B₂NP in P6̄m2, No. 187
functional: r²SCAN
calculated energy gap: 0.55 eV